First-principles data

| crystal | space group | case | theory | remark | result |
|---|---|---|---|---|---|
| CaNiPd | Imma | - | r2SCAN meta-GGA | - | normalized volume derivative of the magnetic moment, (V/M)(dM/dV) 6.51; hydrostatic bulk modulus 102 GPa |
| KCs4At5 | I4/mmm | - | r2SCAN+rVV10 | - | electron occupation of the 5p subshell per cesium atom 6.0; VBM-referenced center of mass of the occupied Cs 5p partial DOS -7.23 eV; electron occupation of the 3p subshell per potassium atom 6.0; VBM-referenced center of mass of the occupied K 3p partial DOS -12.87 eV; electron occupation of the 6p subshell per astatine atom 5.7; VBM-referenced center of mass of the occupied At 6p partial DOS -0.44 eV |
| BaPm2F8 | C2/m | - | HSE06 hybrid DFT | 4f levels left out | calculated minimum direct band gap 9.24 eV |
| SnHgCuAgTe4 | I-4 | - | r2SCAN+rVV10 | - | density of states at the Fermi energy including spin-orbit interaction 0.02 per eV per atom |
| CuNiMn2Sb2 | R3m | antimony-121 Mössbauer spectra | r2SCAN meta-GGA | - | average Mössbauer isomer shift (IS) referenced to InSb 1.55 mm/s |
| V3GeCN | P-3m1 | - | r2SCAN meta-GGA | - | normalized volume derivative of the magnetic moment, (V/M)(dM/dV) 2.40; hydrostatic bulk modulus 198 GPa |
| MoFr2Cl6 | Fm-3m | - | r2SCAN+U+rVV10 | - | conduction-band effective mass 11.00 m_0 |
| CuMnP | Pnma | - | r2SCAN meta-GGA | - | formation enthalpy -0.4 eV/atom |
| TaCs2I2Cl4 | I4/mmm | - | r2SCAN+rVV10 | - | ΔE_hull 11 meV atom⁻¹; cohesive energy of the solid 3.74 eV/atom; density ρ 4.53 g/cm3; formation energy per atom including spin-orbit coupling -1.727 eV/atom |
| C14H11ErN2O11 | P-1 | - | r2SCAN+rVV10 shifted to the HSE06 gap | 4f levels left out | photon energy hν at the 1 per micron onset of direct absorption 3.92 eV; calculated absorption onset relative to the band gap 0.09 eV; photon energy hν at the 10 per micron onset of direct absorption 4.01 eV; absorption coefficient at 589 nm from direct transitions 0.00 per μm; photovoltaic efficiency limit of a 0.5 μm film from direct optical transitions 0.1 % |
| Sn3Hg3Th2 | Pmmm | - | r2SCAN meta-GGA | - | plasma frequency ω_p 5.02 eV; RMS Fermi velocity 6.98 ×10⁵ m/s; bulk resistivity × electron mean free path 14.8 ×10⁻¹⁶ Ω m²; ω_p,min 4.81 eV; ω_p,max 5.27 eV; ρλ product along the best axis 13.7 ×10⁻¹⁶ Ω m² |
| Cr2BeS4 | Fd-3m | - | HSE06 hybrid DFT | - | calculated band gap 2.2 eV |
| Zn2Ni2Mn | C2/m | - | r2SCAN meta-GGA | - | volume-normalised absorption cross-section of a small spherical particle in water over 400–700 nm 17 μm²/μm³; volume-normalised absorption cross-section of a small spherical particle in water over 700–1350 nm 6.3 μm²/μm³ |
| PdNi3TiZr2As4 | Pm | - | r2SCAN meta-GGA | - | plasma frequency ω_p 0.94 eV; RMS Fermi velocity 2.06 ×10⁵ m/s; bulk resistivity × electron mean free path 128 ×10⁻¹⁶ Ω m²; ω_p,min 0.75 eV; ω_p,max 1.05 eV; ρλ product along the best axis 104 ×10⁻¹⁶ Ω m² |
| Cs3Ge2Cl9 | P3m1 | - | r2SCAN+rVV10 | - | ΔE_hull 0.0 meV atom⁻¹; cohesive energy of the solid 3.29 eV/atom; density ρ 3.49 g/cm3 |
| BaBiO(AsO4) | P-1 | - | r2SCAN meta-GGA | - | electron occupation of the 4s subshell per arsenic atom 0.5; VBM-referenced center of mass of the occupied As 4s partial DOS -8.16 eV; electron occupation of the 4p subshell per arsenic atom 1.2; VBM-referenced center of mass of the occupied As 4p partial DOS -4.60 eV; electron occupation of the 2p subshell per oxygen atom 5.1; VBM-referenced center of mass of the occupied O 2p partial DOS -2.22 eV |